Simulation summary

Formula; Space group; Case; Method; Remark; Result
WSe2 (tungsten diselenide); -; nanosheet, biaxial in-plane strain ε = +0.5%; Stillinger-Weber (force field); without LO-TO splitting; maximum zone-center phonon frequency (no LO-TO splitting) 364 cm⁻¹
FeNiO2; C2/m; +0.5% uniaxial strain along [010]; GGA-PBEsol; -; "maximum first-shell bond length around oxygen 2.115 Å; mean transverse strain ε_trans -0.163 %"
BaSrTi2O6 (BST50); No. 38; +1.5% axial strain in the [001] direction; PET-MAD-S 1.6 (machine-learned potential); -; V/N 13 Å³/atom
ZrHf2Se3Te3; No. 156; -1% biaxial strain parallel to (0001); PBE+D3(BJ); -; "density of electronic states g(E) within roughly 0.2 eV on either side of the Fermi level 0.264 states/eV per atom; E_strained − E_unstrained 1.879 meV per atom; average of the two in-plane principal stresses (tension taken as positive) -0.987 GPa"
Sc2InGa2N5; R-3m; +0.75% biaxial strain in the (0001) plane; optB88-vdW; -; computed band gap 0.9 eV
SrCo2V2O8 (strontium cobalt vanadate); No. 148; -; r²SCAN; -; largest atomic spin magnetic moment 2.630 Bohr magnetons
MoWO6; No. 51; under biaxial strain of +2% in the (100) plane, other dimensions fixed; GGA-PBE; -; "E_strained − E_unstrained 10.74 meV per atom; average of the two in-plane principal stresses (tension taken as positive) 5.990 GPa"
GeC (germanium carbide); No. 194; -; rev-vdW-DF2; -; V/N 16 Å³/atom
SnC7; No. 215; -; GGA-PBE; -; E_f 1.3 eV per atom
Ru3Mo; No. 194; +1.5% biaxial strain parallel to (0001); GGA-PBE; -; V/N 15 Å³/atom
SnHfS4; No. 164; at p = 2 GPa; PBE+D3(BJ); -; total (electronic + ionic) dielectric constant 22
cubic perovskite AlBiO3; No. 221; at p = 8 GPa; HSE06@PBE; -; computed Eg (direct) 3.063 eV
lautite (CuAsS); -; -; r²SCAN; -; maximum first-shell bond length around copper 2.378 Å
Zr3SrBa2O9; No. 123; -; SevenNet-l3i5 (machine-learned potential); -; E_f -3.2 eV per atom
Fe2Te3 (iron(III) telluride); No. 163; -; PET-OMat-S (machine-learned potential); -; "second-order elastic constant C44 44.17 GPa; Poisson's ratio (Voigt–Reuss–Hill average) 0.277; polycrystalline P-wave velocity 3.962 km/s; polycrystalline shear wave velocity 2.201 km/s; θD from elastic constants 266.4 K"
Co3Ru; No. 166; -3% biaxial strain parallel to (0001); optB88-vdW; -; "density of electronic states g(E) within roughly 0.2 eV on either side of the Fermi level 1.342 states/eV per atom; mean Fermi velocity ⟨vF⟩ 3.183 10⁵ m/s; spin polarization near the Fermi level -26.66 %; largest atomic spin magnetic moment 1.507 Bohr magnetons"